Computed values

At the r2SCAN shifted to the HSE06 gap+SOC level, tetragonal BaAtF (space group P4/nmm, tetragonal) shows a long-wavelength refractive index of 2.03, an ε_inf of 4.11, a n(589 nm) of 2.10, an optical anisotropy Δn in the long-wavelength limit of 0.026, a 589 nm birefringence of 0.029 and an Abbe number V_d of 19.

At the r2SCAN+rVV10 shifted to the HSE06 gap level, Li2Ba4Cd3P6 (space group Cmcm) shows a long-wavelength refractive index of 3.03, an ε_inf of 9.17, a n(589 nm) of 3.67, an optical anisotropy Δn in the long-wavelength limit of 0.120, a 589 nm birefringence of 0.416 and a direct optical absorption onset E_onset at 1 μm⁻¹ of 1.54 eV.

According to r2SCAN+rVV10 shifted to the HSE06 gap, K3PmBi2Se6 (space group C2/m) has a long-wavelength refractive index of 2.71, an ε_inf of 7.37, a n(589 nm) of 3.04, an optical anisotropy Δn in the long-wavelength limit of 0.251, a 589 nm birefringence of 0.395 and a direct optical absorption onset E_onset at 1 μm⁻¹ of 2.98 eV.

At the r2SCAN shifted to the HSE06 gap level, triclinic Li6Ir2O7 (space group P-1, triclinic) shows a long-wavelength refractive index of 2.52, an ε_inf of 6.35, a n(589 nm) of 2.23, an optical anisotropy Δn in the long-wavelength limit of 0.778, a 589 nm birefringence of 0.782 and a direct optical absorption onset E_onset at 1 μm⁻¹ of 1.45 eV.

At the r2SCAN shifted to the HSE06 gap level, monoclinic Li2CdUS4 (space group P2/m, monoclinic) shows a long-wavelength refractive index of 2.37, an ε_inf of 5.62, a n(589 nm) of 2.52, an optical anisotropy Δn in the long-wavelength limit of 0.214, a 589 nm birefringence of 0.350 and a direct optical absorption onset E_onset at 1 μm⁻¹ of 2.65 eV.

At the r2SCAN shifted to the HSE06 gap level, BaPt2S3 (space group P41212) shows a long-wavelength refractive index of 2.71, an ε_inf of 7.35, a n(589 nm) of 3.00, an optical anisotropy Δn in the long-wavelength limit of 0.299, a 589 nm birefringence of 0.501 and a direct optical absorption onset E_onset at 1 μm⁻¹ of 2.41 eV.

According to r2SCAN shifted to the HSE06 gap, monoclinic GdCuS2 (space group P21/c, monoclinic) has a long-wavelength refractive index of 2.82, an ε_inf of 7.96, a n(589 nm) of 3.17, an optical anisotropy Δn in the long-wavelength limit of 0.090, a 589 nm birefringence of 0.185 and a direct optical absorption onset E_onset at 1 μm⁻¹ of 2.25 eV.

At the r2SCAN shifted to the HSE06 gap level, orthorhombic MgInVS4 (space group Imma, orthorhombic) shows a long-wavelength refractive index of 2.47, an ε_inf of 6.09, a n(589 nm) of 2.86, an optical anisotropy Δn in the long-wavelength limit of 0.212, a 589 nm birefringence of 0.765 and a direct optical absorption onset E_onset at 1 μm⁻¹ of 1.98 eV.

According to r2SCAN shifted to the HSE06 gap, monoclinic TmP5O14 (space group C2/c, monoclinic) has a long-wavelength refractive index of 1.60, an ε_inf of 2.56, a n(589 nm) of 1.61, an optical anisotropy Δn in the long-wavelength limit of 0.028, a 589 nm birefringence of 0.029 and an Abbe number V_d of 82.

According to r2SCAN+U+rVV10 shifted to the HSE06 gap, monoclinic KCuMnCl6 (space group C2, monoclinic) has a long-wavelength refractive index of 1.89, an ε_inf of 3.59, a n(589 nm) of 2.25, an optical anisotropy Δn in the long-wavelength limit of 0.380, a 589 nm birefringence of 0.997 and a direct optical absorption onset E_onset at 1 μm⁻¹ of 2.18 eV.

At the r2SCAN+rVV10 shifted to the HSE06 gap level, Sr3GeSe4 (space group Pmn21) shows a long-wavelength refractive index of 2.45, an ε_inf of 6.00, a n(589 nm) of 2.68, an optical anisotropy Δn in the long-wavelength limit of 0.052, a 589 nm birefringence of 0.032 and a direct optical absorption onset E_onset at 1 μm⁻¹ of 2.51 eV.

At the r2SCAN+rVV10 shifted to the HSE06 gap level, triclinic (H3O)PF6 (space group P-1, triclinic) shows a long-wavelength refractive index of 1.39, an ε_inf of 1.94, a n(589 nm) of 1.40, an optical anisotropy Δn in the long-wavelength limit of 0.026, a 589 nm birefringence of 0.026 and an Abbe number V_d of 150.

According to r2SCAN+rVV10 shifted to the HSE06 gap, trigonal RbCu2RhCl8 (space group P-3, trigonal) has a long-wavelength refractive index of 2.30, an ε_inf of 5.31, a n(589 nm) of 2.07, an optical anisotropy Δn in the long-wavelength limit of 0.093, a 589 nm birefringence of 0.260 and a direct optical absorption onset E_onset at 1 μm⁻¹ of 1.86 eV.

At the r2SCAN+rVV10 shifted to the HSE06 gap level, NaCaRhCl6 (space group P-31c) shows a long-wavelength refractive index of 1.87, an ε_inf of 3.48, a n(589 nm) of 1.92, an optical anisotropy Δn in the long-wavelength limit of 0.004, a 589 nm birefringence of 0.001 and an Abbe number V_d of 20.

At the r2SCAN shifted to the HSE06 gap level, orthorhombic RaFe2OS2 (space group Pmmn, orthorhombic) shows a long-wavelength refractive index of 2.22, an ε_inf of 4.92, a n(589 nm) of 2.33, an optical anisotropy Δn in the long-wavelength limit of 0.130, a 589 nm birefringence of 0.183 and an Abbe number V_d of 13.

According to r2SCAN+U shifted to the HSE06 gap, SrCrF5 (space group C2/c) has a long-wavelength refractive index of 1.45, an ε_inf of 2.12, a n(589 nm) of 1.46, an optical anisotropy Δn in the long-wavelength limit of 0.034, a 589 nm birefringence of 0.036 and an Abbe number V_d of 74.